Simulation summary

single Zr-for-Ir substitution 0.8 Å under the terminating Si plane of IrSi(011), axes chosen so that b < a < c
functional: BEEF-vdW on rescaled rev-vdW-DF2 geometries
remark: the same calculation in rev-vdW-DF2 missed its lab check on pure metals
substitution energy (Zr taken from solid Zr, Ir returned to solid Ir): 0.27 eV

Nb_Al in RuAl(110) (top surface layer, Al/Ru-terminated)
functional: r2SCAN+rVV10 on rescaled rev-vdW-DF2 geometries
remark: the same calculation in rev-vdW-DF2 missed its lab check on pure metals; the slab may have a lower magnetic state
substitution energy (Nb taken from solid Nb, Al returned to solid Al): 0.11 eV
segregation energy (from the like site 4.2 Å deep, negative if this site is favored): 0.33 eV

Ag in place of one Ti atom 0.2 Å below the Si/Ti-terminated Ti5Si3(0001) surface
functional: rev-vdW-DF2
remark: this method missed its lab check on pure metals
substitution energy (Ag taken from solid Ag, Ti returned to solid Ti): 0.54 eV

single H impurity on a lattice site in the uppermost plane of the stepped (10-15) surface of Ru, vacancy formation included, H at the side of the vacancy
functional: RPBE on rescaled rev-vdW-DF2 geometries
remark: the same calculation in rev-vdW-DF2 missed its lab check on pure metals
substitution energy (H taken from gaseous ½ H2, Ru returned to solid Ru): 0.15 eV
segregation energy (from the like site 3.9 Å deep, negative if this site is favored): -2.31 eV

Ru_Ti defect 5.1 Å beneath the Si/Ti-terminated (210) surface of TiSi, cell axes ordered b < c < a
functional: RPBE on rescaled rev-vdW-DF2 geometries
remark: the same calculation in rev-vdW-DF2 missed its lab check on pure metals
substitution energy (Ru taken from solid Ru, Ti returned to solid Ti): 1.25 eV

single Pt-for-Ni substitution 5.0 Å under the mixed Ni–Si termination of NiSi(010), axes chosen so that b < a < c
functional: r2SCAN+rVV10 on rescaled rev-vdW-DF2 geometries
remark: the same calculation in rev-vdW-DF2 missed its lab check on pure metals
substitution energy (Pt taken from solid Pt, Ni returned to ferromagnetic solid Ni): -0.27 eV

substitutional Nb at a site 3.6 Å below the Cu(100) surface
functional: r2SCAN+rVV10 on rescaled rev-vdW-DF2 geometries
remark: the same calculation in rev-vdW-DF2 missed its lab check on pure metals
substitution energy (Nb taken from solid Nb, Cu returned to solid Cu): 1.34 eV
segregation energy (from the like site 5.4 Å deep, negative if this site is favored): 0.10 eV

Ir_Rh defect 2.3 Å beneath the Al/Rh-terminated (110) surface of RhAl
functional: BEEF-vdW on rescaled rev-vdW-DF2 geometries
remark: the same calculation in rev-vdW-DF2 missed its lab check on pure metals
substitution energy (Ir taken from solid Ir, Rh returned to solid Rh): 0.29 eV

P atom occupying an Nb site in amorphous Ni$_{60}$Nb$_{40}$, site-averaged
functional: r²SCAN
remark: not checked against measurements; a learned potential made the glass; only 2 sites gave a value
substitution energy (against bulk P and bulk Nb): -0.59 eV

stepped Rh(211) with one Rh atom at a depth of 2.2 Å replaced by Sc
functional: rev-vdW-DF2
remark: this method missed its lab check on pure metals
substitution energy (Sc taken from solid Sc, Rh returned to solid Rh): -2.42 eV
segregation energy (from the like site 4.5 Å deep, negative if this site is favored): -0.53 eV

H substituting for one Ti atom 1.3 Å beneath the Si-terminated (021) surface of C49-TiSi$_{2}$, axes a < c < b, H sits at the side of the vacancy, whose formation is included
functional: r2SCAN+rVV10 on rescaled rev-vdW-DF2 geometries
remark: the same calculation in rev-vdW-DF2 missed its lab check on pure metals; the real surface would probably be partly covered by its own adatoms; metastable, as the impurity lies lower away from the site
substitution energy (H taken from gaseous ½ H2, Ti returned to solid Ti): 3.12 eV
segregation energy (from the like site 4.5 Å deep, negative if this site is favored): -0.82 eV

In_Sc in ScSi(010) (Sc-terminated, top-plane site), axis convention c < a < b, In does not stay on the substitutional site
functional: BEEF-vdW on rescaled rev-vdW-DF2 geometries
remark: the same calculation in rev-vdW-DF2 missed its lab check on pure metals; run without spin, though it may be magnetic
substitution energy (In taken from gaseous InH3 minus 3/2 H2, Sc returned to solid Sc): -0.29 eV
segregation energy (from the like site 4.8 Å deep, negative if this site is favored): -1.14 eV

Re on Ta's site in amorphous Ta50Si20N30, mean over sites
functional: PBEsol on r2SCAN geometries
remark: not checked against measurements; a learned potential made the glass
substitution energy (against bulk Re and bulk Ta): 1.35 eV

Co/Si-terminated CoSi(100) with one Si atom in the outermost plane replaced by Sc
functional: rev-vdW-DF2
remark: this method missed its lab check on pure metals; the clean slab may be magnetic
substitution energy (Sc taken from solid Sc, Si returned to solid Si): -0.30 eV

P atom occupying an W site in amorphous Ru$_{46}$W$_{28}$N$_{26}$, site-averaged
functional: PBEsol on r2SCAN geometries
remark: not checked against measurements; a learned potential made the glass; only 2 sites gave a value
substitution energy (against bulk P and bulk W): 1.05 eV

single Pd-for-Ta substitution 4.0 Å under the terminating Al plane of Al$_{3}$Ta(110)
functional: rev-vdW-DF2
remark: this method missed its lab check on pure metals
substitution energy (Pd taken from solid Pd, Ta returned to solid Ta): -0.02 eV

substitutional H at a site 1.4 Å below the Mo(100) surface, vacancy formation included, H at the side of the vacancy
functional: r2SCAN+rVV10 on rescaled rev-vdW-DF2 geometries
remark: the same calculation in rev-vdW-DF2 missed its lab check on pure metals; metastable, as a structure with a displaced host atom lies over 1 eV lower
substitution energy (H taken from gaseous ½ H2, Mo returned to solid Mo): 1.43 eV
segregation energy (from the like site 4.6 Å deep, negative if this site is favored): -1.69 eV

Ge in place of one Co atom in the top plane of the Co/Si-terminated CoSi2(110) surface
functional: r2SCAN+rVV10 on rescaled rev-vdW-DF2 geometries
remark: the same calculation in rev-vdW-DF2 missed its lab check on pure metals
substitution energy (Ge taken from solid Ge, Co returned to ferromagnetic solid Co): 0.34 eV
segregation energy (from the like site 3.8 Å deep, negative if this site is favored): -2.02 eV

Ni in place of one Al atom in the top plane of the Al-terminated NiAl(100) surface
functional: BEEF-vdW on rescaled rev-vdW-DF2 geometries
remark: the same calculation in rev-vdW-DF2 missed its lab check on pure metals; the clean slab may be magnetic
substitution energy (Ni taken from ferromagnetic solid Ni, Al returned to solid Al): 0.12 eV

stepped Ir(211) with one Ir atom at a depth of 0.7 Å replaced by Sc
functional: BEEF-vdW on rescaled rev-vdW-DF2 geometries
remark: the same calculation in rev-vdW-DF2 missed its lab check on pure metals
substitution energy (Sc taken from solid Sc, Ir returned to solid Ir): -2.90 eV
segregation energy (from the like site 4.6 Å deep, negative if this site is favored): -0.96 eV

Si-terminated (112) slab of tetragonal WSi$_{2}$ with Ir substituted at one Si site 4.4 Å below the surface
functional: r2SCAN+rVV10 on rescaled rev-vdW-DF2 geometries
remark: the same calculation in rev-vdW-DF2 missed its lab check on pure metals
substitution energy (Ir taken from solid Ir, Si returned to solid Si): 2.55 eV

ferromagnetic Ni(100) slab with one Ta-for-Ni substitution 1.7 Å below the surface
functional: RPBE on rescaled rev-vdW-DF2 geometries
remark: the same calculation in rev-vdW-DF2 missed its lab check on pure metals
substitution energy (Ta taken from solid Ta, Ni returned to ferromagnetic solid Ni): -1.12 eV
segregation energy (from the like site 5.2 Å deep, negative if this site is favored): -0.21 eV

Ti atom occupying an Ni site in amorphous Ni$_{60}$Nb$_{40}$, site-averaged
functional: RPBE on r2SCAN geometries
remark: not checked against measurements; a learned potential made the glass; only 2 sites gave a value
substitution energy (against bulk Ti and bulk Ni): 0.51 eV

Cu in place of one N atom 4.3 Å below the TiN(100) surface
functional: RPBE on rescaled rev-vdW-DF2 geometries
remark: the same calculation in rev-vdW-DF2 missed its lab check on pure metals; run without spin, though it may be magnetic
substitution energy (Cu taken from solid Cu, N returned to gaseous NH3 minus 3/2 H2): 4.84 eV